crystal  symmetry  system  method  remark  result
(11-20) Au4In2Sb surface  No. 166  5.4 Å film  r2SCAN  doubtful  density of states within about 0.2 eV of the Fermi level 0.458 states/eV per atom
FePtNi  -  (100) thin film, about 8 Å thick (on the ordered crystal's own axes)  MS-PBEl  -  density of states within about 0.2 eV of the Fermi level 0.761 states/eV per atom; spin polarisation near the Fermi level -55.27 %; largest spin moment on one atom 3.195 μB
NiAu2Zn3  -  (101) thin film, about 9 Å thick (on the ordered crystal's own axes), with Ag for the outermost Au  PBEsol  -  density of states within about 0.2 eV of the Fermi level 0.347 states/eV per atom
(001) Y5Bi4S surface  No. 87  9.2 Å film  MVS  -  density of states within about 0.2 eV of the Fermi level 0.269 states/eV per atom
Ru4Co  -  (0001) thin film, about 11 Å thick ({111} on the underlying cubic axes), with Fe for the outermost Ru  PBEsol+SOC  -  density of states within about 0.2 eV of the Fermi level 1.764 states/eV per atom; largest spin moment on one atom 2.472 μB; largest orbital moment on one atom, in size 0.089 μB
(101) TaNb9 surface  No. 123  6.4 Å film  HSE06  -  density of states within about 0.2 eV of the Fermi level 0.873 states/eV per atom
(001) BaY3Ru surface  No. 51  6.6 Å film  HSE06  -  density of states within about 0.2 eV of the Fermi level 1.080 states/eV per atom
(11-20) CaZn surface  No. 166  6.5 Å film  PBEsol  -  density of states within about 0.2 eV of the Fermi level 0.890 states/eV per atom